According to HSE, a neutral vacancy on the Sn sublattice in SnTe (stannous telluride) in #164 (36-atom cell, Te-rich) (remark: doubtful: it includes the strain energy of another functional's geometry) has a formation energy of -0.60 eV.

At the r²SCAN level, a Sn dopant on a vanadium site (site 6 of 6) in V2MgO4 in #156 (1 in 12) shows a density of states within about 0.4 eV of the Fermi level of 0.385 states/eV per atom, a spin polarisation near the Fermi level of 98.09 %, a net spin moment of the cell of 21 μB and a largest spin moment on one atom of 1.632 μB.